Calculated properties

La2NiRh4P3 (P-4m2) was studied in r2SCAN, where its net magnetization equals 0.07 μ_B/atom.
Within r2SCAN, La2Pt (C2/m) is found to have a net magnetization of 0.16 μ_B/atom.
Within r2SCAN, Ta2VPd8 (C2/m) is found to have a net magnetization of 0.00 μ_B/atom.
MoCo2Rh (Ama2) was studied in r2SCAN, where its net magnetization equals 0.00 μ_B/atom.
Within r2SCAN, Sc2HfRu3Ge3 (Amm2) is found to have a net magnetization of 0.00 μ_B/atom.
Within r2SCAN, CoPtCu (Pmmn) is found to have a net magnetization of 0.00 μ_B/atom.
Li2CaNpTe4 (P2/m) was studied in r2SCAN+rVV10, where its net magnetization equals 0.00 μ_B/atom.
Within r2SCAN+U, UPu2F8 (C2/m) is found to have a net magnetization of 0.00 μ_B/atom.
Ba4Mn2PtO10 (Cmce) was studied in r2SCAN+U, where its net magnetization equals 0.00 μ_B/atom.
Within r2SCAN, Ti8V2Ir (C2/m) is found to have a net magnetization of 0.00 μ_B/atom.
K2NaNpBr8 (P2/m) was studied in r2SCAN+rVV10, where its net magnetization equals 0.00 μ_B/atom.
Hf4ZrFe5 (P4/mmm) was studied in r2SCAN, where its net magnetization equals 0.00 μ_B/atom.